Calculated properties

HISS run on interstitial O near the interface of amorphous ZrO2 on amorphous Al2O3, 1.2 Å into the amorphous Al2O3 from interface 2, bonded to 1 Al + 1 O + 1 Zr at charge 0, bonded to 2 Al + 1 Zr at charge -2 (remark: one site in one model; a metastable level in HSE06; the same calculation in HSE06 missed its lab check) finished: Fermi level above the amorphous ZrO2 VBM at which charge states 0 and -1 have equal formation energy = 3.21 eV